Simulation summary

Cu₂CoSiS₄ (Pc, monoclinic) by HSE12s (remark: not the ground state) => total magnetic moment per atom 0.38 μB per atom